First-principles data

Q: What does r²SCAN molecular dynamics give for the recoil ejection of HfCl from the surface of hydroxylated monoclinic HfO2(-111), with 2.3 terminal OH and 2.3 bridging OH per nm², then modified (added HCl: 0.8 per nm²) (kick along the outward normal to the group HfCl as a whole, which has 6 Hf-O bonds to the surface and whose Hf lies 2.41 Å below the highest atom, 1.31 nm² cell at 0 K) (remark: not checked against measurements)?
A: The estimated outward kinetic energy Ek retained by HfClO(OH) after ejection by a recoil of 21.68 eV is 4.51 eV and the estimated outward kinetic energy Ek retained by HfClO(OH) after ejection by a recoil of 30.33 eV is 9.46 eV.